Simulation summary

| Formula | Space group | Case | Theory | Remark | Result |
|---|---|---|---|---|---|
| RuSi | #221 | free-standing (111) nanofilm (thickness 1.09 nm), 13 atomic planes, both outermost planes Si, [1-21] transport at 300 K | r²SCAN | not checked against measurements | ballistic conductance per width (Fermi level shifted by -0.2 eV) 8.68 G₀/nm; ballistic conductance per width (Fermi level shifted by -0.1 eV) 8.04 G₀/nm; ballistic conductance per width (Fermi level shifted by +0.1 eV) 6.93 G₀/nm; ballistic conductance per width (Fermi level shifted by +0.2 eV) 6.32 G₀/nm |
| Hf(OMe)4 adsorbed on Si0.5Ge0.5(100)-(2×1), with one H on each dimer atom | - | coverage 0.82 × 10¹⁴ cm⁻², molecular state | r2SCAN+rVV10 | one random arrangement of the alloy; at best metastable, as a reacted form is lower in r2SCAN+rVV10 | net Bader charge on the adsorbate -0.04 e; vacuum level shift on adsorption -0.37 eV |
| one Xe atom on free-standing monolayer h-BN with a ten-atom hole (two fused rings) whose 8 rim atoms each carry one H | - | the relaxed defect's two sides differ, and one is called the upper | rev-vdW-DF2 on r2SCAN+rVV10 geometries | r2SCAN+rVV10 missed its lab check on the few such cases measured | adsorption energy (in its physisorption well on the upper side, negative if bound) -0.147 eV; adsorption energy (in its physisorption well on the way out below, negative if bound) -0.167 eV |
| ZrF4(-111) in the β phase | - | reaction Zr(py)* + 4 F* → Zr vacancy + ZrF4(py)(g) (py = pyridine) at a top Zr atom (originally bonded to 6 F), A = 1.80 nm² per surface cell | rev-vdW-DF2//r2SCAN+rVV10 | not checked against measurements; a state may be metastable | desorption energy of the etch product 2.14 eV |
| gas-phase reaction ZnMe(acac) → ZnMe + acac | - | acac: acetylacetonato | a collision-limit estimate on r2SCAN-D4//PBE0-D3(BJ) | not checked against measurements | log10 of an upper bound on the high-pressure rate constant in s⁻¹ (200 °C) -25.0; log10 of an upper bound on the high-pressure rate constant in s⁻¹ (300 °C) -17.3; log10 of an upper bound on the high-pressure rate constant in s⁻¹ (400 °C) -11.9 |
| Si(100)(2×1) with two F atoms per dimer (one on each Si) | - | etch step (*Si)2SnF2 + HF(g) → (*Si)SnF3 + *SiH (HF breaking the Sn-Si back bond; once the site has reacted with 1 F2; Sn in place of the reacting Si atom), 1.18 nm² slab model | HSE06-D3(BJ)//r2SCAN+rVV10 | its k-points omit Γ, so the gap may be too wide | computed gap of the thin slab with its surface states (before the step) 1.85 eV; highest occupied level of the slab (before the step, relative to vacuum) -7.28 eV; lowest unoccupied level of the slab (before the step, relative to vacuum) -5.43 eV; computed gap of the thin slab with its surface states (at the transition state) 1.65 eV; computed gap of the thin slab with its surface states (with the products adsorbed) 2.02 eV |
| gas-phase dissociative ionization e⁻ + MoCpCl(CO)2 → MoCp(CO)2⁺ + Cl + 2 e⁻ | - | - | r2SCAN-D4//ωB97X-D3(BJ) | not checked against measurements; a ground state's spin is unsure | thermochemical threshold energy at 0 K 11.01 eV |
| reaction Hdmpd* → dmpd* + H* on Ru(0001) | - | Hdmpd: 2,4-dimethyl-1,3-pentadiene, dmpd: 2,4-dimethylpentadienyl | harmonic transition-state theory on rev-vdW-DF2 | this method missed its lab check on barriers | log10 of the forward rate constant in s⁻¹ (200 °C) 9.5; log10 of the forward rate constant in s⁻¹ (300 °C) 10.1; log10 of the forward rate constant in s⁻¹ (400 °C) 10.5; log10 of the backward rate constant in s⁻¹ (300 °C, per site at unit coverages) 4.1; log10 of the reaction probability per collision from the gas (300 °C) 0.0 |